{"compound": "amorphous InGaZnO4 with 6.9 OH groups/nm²", "system": "surface Ga atom (bonded to 3 O, and to F of the adsorbate; 1.2 Å below the adsorbate-free surface's top heavy atom) beside reacted HF (split into F (on Ga) and H (on O)), areal coverage of 0.86 per square nanometer", "method": "r²SCAN ΔSCF on r²SCAN+rVV10 geometries", "remark": "its lab check passed, but had no case like this; one small patch, and a learned potential made the glass; the surface is metastable, as it has a lower form; other products may be lower", "EB(Ga 2p3/2) − EB(substrate Ga 2p3/2) [eV]": 0.64, "Ga 2p3/2 initial-state shift vs. the substrate line [eV]": -0.02, "relaxation contribution to the Ga 2p3/2 chemical shift with respect to the substrate peak [eV]": 0.66}
{"compound": "α-quartz silica", "space_group": "P3221", "system": "B substitutional on Si next to a Ge substitutional on Si, charge -1, atom: B with 4 O at 1.47 to 1.49 Å, part of the defect", "method": "r²SCAN ΔSCF", "remark": "such values missed their lab check, which had only other elements", "B 1s core-level binding energy shift relative to substitutional B on the Si site in charge state -1 [eV]": -0.05, "initial-state contribution to the B 1s core-level shift relative to substitutional B on the Si site in charge state -1 [eV]": 0.04, "core-hole screening contribution to the B 1s binding-energy shift with respect to substitutional B_Si with charge -1 [eV]": -0.09}